InAuLi2 (space group F-43m, #216)
functional: r²SCAN
density: 7.96 g/cm^3
E_hull (compound itself excluded from the hull): -38 meV/atom
cohesive energy: 2.77 eV per atom
density of states at the Fermi level: 0.29 per eV per atom

mercury(II) iodide (space group P-3m1, #164)
functional: r2SCAN+D4
CBM effective mass: 0.53 mₑ
observed: HgI2 (phase not stated): electron mass = 0.37 m_e (single crystal, in the basal plane, 1.2 K, cyclotron resonance)

GaRhLi2 (space group F-43m, #216)
functional: r²SCAN
net spin moment: 0.00 μB per atom

Li3Br3Cl2O4 (space group C2, #5)
functional: PBEsol, on the structure from r2SCAN+rVV10, of the electrons alone, at long wavelengths
refractive index n (PBEsol): 1.790
birefringence at the GGA-PBEsol level: 0.523

HgZr (space group P4/mmm, #123)
functional: r2SCAN+rVV10
calculated Eg: 0.00 eV

Cd4Te6O13Cl6 (space group P-1, #2)
functional: r²SCAN
high-frequency dielectric constant ε∞: 4.23

Bi2AgS3Cl (space group P21/m, #11)
functional: r2SCAN+rVV10
net spin moment: 0.00 μB per atom

antimony(III) fluoride (space group Ama2, #40)
functional: HSE06+D3
formation energy per atom: -2.36 eV per atom
observed: formation enthalpy = -907 kJ/mol

sodium lithium carbonate (space group P-6c2, #188)
functional: HSE06+D3
net spin moment: 0.00 μB per atom

AgSeF5 (space group Fmm2, #42)
functional: rev-vdW-DF2
formation energy per atom: -1.46 eV per atom

Ni6HgIn5 (space group Pmm2)
functional: r2SCAN+rVV10
E_hull (compound itself excluded from the hull): 19 meV/atom
density of states at the Fermi level: 0.39 per eV per atom

Ni2FeP2 (space group P3m1, #156)
functional: r²SCAN
formation energy per atom: -0.24 eV per atom

NaSbTe2 (space group R-3m, #166), temperature: 300, carriers: holes, doping: 19
functional: r²SCAN
deformation potential E_def of the valence band: 2.2 eV
ε∞ used in AMSET: 14.1

Cu2SrKP2 (space group P-3m1, #164)
functional: r²SCAN
density: 4.03 g/cm^3
E_hull (compound itself excluded from the hull): 11 meV/atom
cohesive energy: 3.55 eV per atom
density of states at the Fermi level: 0.21 per eV per atom

sphene (calcium titanosilicate) (space group C2/c, #15)
functional: DD-r2SCANH
offset of the lowest direct gap above the band gap computed with DD-r²SCANH: 0.09 eV

BeRbAs (space group P63/mmc, #194)
functional: HSE06
calculated Eg: 1.45 eV

MgBiO2Cl (space group Cmcm, #63)
functional: r²SCAN
cell volume per atom: 17.4 Å3/atom

I-copper tungsten selenide
functional: r²SCAN
CBM effective mass: 1.88 mₑ

LaIn2Sn (space group P4/mmm)
functional: PBEsol
bulk resistivity at room temperature: 14.0 uOhm cm

AgTlSe (space group Pnma, #62)
functional: a calculation of effective masses (r2SCAN on HSE06+D3's structure, without spin-orbit coupling)
avg. mh*: 0.53 mₑ
electron DOS mass: 0.45 mₑ
smallest principal value of the conduction-band effective mass tensor: 0.16 mₑ
electron effective mass in the heaviest direction: 0.43 mₑ
splitting between the lowest and next conduction bands at the conduction band minimum: 1.05 eV
valence-band DOS effective mass: 0.93 mₑ

aluminium diboride (space group P6/mmm, #191)
functional: r²SCAN
cell volume per atom: 8.5 Å3/atom

TlPSe2S (space group Immm)
functional: r2SCAN+rVV10
formation energy per atom: -0.30 eV per atom

Zn2InO5B (space group Pbam, #55)
functional: r²SCAN
cell volume per atom: 10.6 Å3/atom

La3CdCl3 (space group Pm-3m)
functional: r2SCAN+rVV10
net spin moment: 0.00 μB per atom

La2Al2Cl (space group R-3m)
functional: r2SCAN+rVV10
net spin moment: 0.00 μB per atom

SnCaTeO6 (space group P312, #149)
functional: r²SCAN
formation energy per atom: -1.95 eV per atom

Re2K3P4 (space group Cm, #8)
functional: r2SCAN+rVV10
net spin moment: 0.00 μB per atom

HfKSeS (space group P21/m, #11)
functional: r2SCAN+rVV10, from the optical spectrum
plasma frequency of the conduction electrons: 3.29 eV

RbSr2Nb3O10 (space group P4/mmm)
functional: a calculation of effective masses (r2SCAN on HSE06's structure, without spin-orbit coupling)
VB1–VB2 splitting at the VBM: 0.00 eV
closest approach in energy of the next band to the lowest conduction band in the vicinity of the CBM: 0.43 eV
minimum splitting between the top two valence bands near the VBM: 0.00 eV

NaHTe (space group P21/m)
functional: r²SCAN
density: 3.48 g/cm^3
E_hull (compound itself excluded from the hull): 89 meV/atom
cohesive energy: 2.38 eV per atom

PtLaSb (space group P63/mmc, #194)
functional: r2SCAN+rVV10
cell volume per atom: 25.2 Å3/atom

UK2Cs2O5 (space group C2, #5), temperature: 300
functional: Boltzmann equation in PET-OMat, on a structure that the potential relaxed and DFT didn't
MLIP-BTE ⟨κ_lat⟩ at 300 K: 1.13 W/m-K
maximum directional lattice thermal conductivity κ_lat at T = 300 K (BTE with MLIP force constants): 1.29 W/m-K
smallest eigenvalue of κ_lat (ML potential, phonon BTE, T = 300 K): 1.04 W/m-K
max-to-min anisotropy ratio of the phonon thermal conductivity at 300 K from BTE calculations with a machine-learned force field: 1.24
orientation-averaged phonon thermal conductivity at 300 K excluding phonon-isotope scattering (BTE with MLIP force constants): 1.13 W/m-K
average phonon linewidth-to-frequency ratio at 300 K from the Boltzmann transport equation with a machine-learned interatomic potential: 4.8 %